When the gas-phase formation of CuH and SiH3SiH2Cl from CuCl and Si2H6 via ligand exchange is calculated with ωB97M-V//ωB97X-D3(BJ) (remark: not checked against measurements; the saddle lies below the separated products), the activation enthalpy at 298 K relative to the separated reactants on the singlet surface is 13.3 kJ/mol.

When gaseous GeMe2(OSiH3) (name: dimethyl(siloxo)germanium) is calculated with ωB97M-V//ωB97X-D3(BJ) (remark: not checked against measurements), the adiabatic ionisation energy is 6.45 eV.

We ran r2SCAN+rVV10//rev-vdW-DF2 on the reaction C6H6* → CHCHCHCHCHCH* on Al-terminated γ-TiAl(110) (remark: the same calculation in rev-vdW-DF2 missed its lab check; the slab's lower magnetic state isn't used) and found that its activation energy (Ea) relative to the adsorbed reactant state is 1.33 eV and its Ea,app (from the gas-phase reactant) is 0.83 eV.

When an Mo atom occupying an Ni site in amorphous Ni50Ta50 (mean over sites) is calculated with PBEsol on r2SCAN geometries (remark: not checked against measurements; a learned potential made the glass; only 2 sites gave a value; sites were chosen for an easy hop of the host's atom), the vacancy binding energy, Eb, with a neighbouring Ni vacancy (positive if attractive) is 0.24 eV.

When an O atom (bonded to 2 In and 2 Zn at 1.90 to 2.24 Å) in amorphous In-Ga-Zn oxide (In:Ga:Zn = 3:1:2) (defect-free, quenched sample 2) is calculated with LAK on r2SCAN geometries (remark: such values missed their lab check; a learned potential made the glass), the ¹⁷O quadrupolar coupling constant C_Q is -1.76 MHz.

When an O atom (bonded to 2 Ga and 1 Zn; to 3 Ga and 1 Zn without the defect; 2.01 Å from the defect) at an O vacancy (charge +2; the missing O was bonded to 1 In, 1 Ga and 2 Zn; nearest metals Ga at 2.2 Å, In at 2.4 Å, Zn at 2.7 Å, Zn at 2.9 Å and Ga at 3.3 Å) in amorphous InGaZnO4 generated with a cooling rate of 270 K/ps is calculated with DFT (r2SCAN) (remark: such values missed their lab check; a learned potential made the glass), the ¹⁷O quadrupolar coupling constant C_Q is 4.82 MHz and the quadrupolar asymmetry is 0.26.

We ran r2SCAN with semicore states on a Ga atom (bonded to 4 O at 1.83 to 1.87 Å) in amorphous indium-gallium oxide (1:1 In:Ga) (defect-free, quenched sample 4) (remark: such values missed their lab check; a learned potential made the glass) and found that its gallium-71 quadrupolar coupling C_Q is 10.0 MHz.

We ran ωB97M-V//ωB97X-D3(BJ) on the electron-induced loss of a singly charged hydrogen cation from gas-phase GeH2(C2H4) leaving neutral GeH(C2H4) and 2 free electrons (remark: not checked against measurements) and found that its Eth (thermochemical, 0 K) is 16.28 eV.

We ran a collision-limit estimate on PBE0-D3(BJ) on the gas-phase reaction SnH2(AsH3) → SnH2 + AsH3 (remark: not checked against measurements) and found that its log₁₀ of the upper-bound high-pressure-limit rate coefficient in s⁻¹ at 200 °C is 9.4, its log₁₀ of the upper-bound high-pressure-limit rate coefficient in s⁻¹ at 300 °C is 10.5 and its log₁₀ of the upper-bound high-pressure-limit rate coefficient in s⁻¹ at 400 °C is 11.3.

When the IrHCl2 adsorbate on Ir(111) is calculated with rev-vdW-DF2 (remark: this method missed its lab check; some starts fell apart, so it may be short-lived), the energy of formation from Ir(s), HCl(g) and H2(g) is -1.32 eV.

We ran DFT (r2SCAN) on Au substituting for Si at the Σ7 (321)[-111] symmetric tilt grain boundary in diamond-cubic Si (charge 0, one solute atom per 1.66 nm²) (remark: not checked against measurements) and found that its energy change on moving the solute from a substitutional site in bulk Si to the most stable segregation site is -0.99 eV.

When the reaction HCl(g) → HCl(surface, split or whole) on initially bare amorphous HfO2, after adsorbing 2.5 HCl per nm² (1.20 nm² cell) is calculated with HSE06//r2SCAN+rVV10 (remark: not checked against measurements; a rebuilt layer, which a real surface needn't reach; one patch of a glass that a learned potential made), the average ΔE of reaction over the coverage range from zero to the present coverage is -1.76 eV and the mean energy of reaction for raising the coverage from 0.8 per nm² to this value is -1.41 eV.

When defect complex of Cu_Ga and H near the interface of amorphous Al2O3 on amorphous InGaZnO4 (1.9 Å into the amorphous InGaZnO4 from interface 1) is calculated with DFT (r2SCAN) (remark: one site in one model; not checked against measurements), the energy change on passivation, atoms exchanged with H2 molecules, Fermi level at midgap of amorphous InGaZnO4 (negative if exothermic) is -1.92 eV.

When an O atom (bonded to 3 In and 1 Zn; to 3 In and 2 Zn without the defect; 3.23 Å from the defect) at an O vacancy holding two H (charge +2; as one H on metal and a hydroxyl; the missing O was bonded to 1 In and 3 Zn; nearest metals Zn at 1.9 Å, Zn at 2.0 Å, Zn at 2.4 Å, In at 2.6 Å and Ga at 3.1 Å) in amorphous In-Ga-Zn-O (In:Ga:Zn = 1:1:4) is calculated with LAK on r2SCAN geometries (remark: such values missed their lab check; a learned potential made the glass), the ¹⁷O quadrupolar coupling constant C_Q is -0.84 MHz.

We ran r2SCAN-D4//ωB97X-D3(BJ) on the gas-phase dissociative electron attachment e⁻ + PEt2 → PEt + C2H5⁻ (remark: not checked against measurements) and found that its Eth (thermochemical, 0 K) is 3.03 eV.

We ran dielectric-dependent range-separated hybrid r2SCAN on C_Se in free-standing monolayer 2H-WSe2 under 2% biaxial compressive strain and found that its upper end of the range of stable charges is 0.00 e and its stable charge state, min. is -1 e.